Crystal	Symmetry	Functional	ΔE = E(FM) − E(lowest order, noncollinear included) [meV per magnetic atom]
Mn2GaC MAX phase	P63/mmc	r²SCAN	21
MnNiSi2	P21	r²SCAN	29